First-principles data

formula	space group	theory	formation energy per atom [eV/atom]
barberiite (NH4BF4)	-	r²SCAN+rVV10	-1.9
Rb4Sm3BiSe8	R-3m	r²SCAN+rVV10	-1.8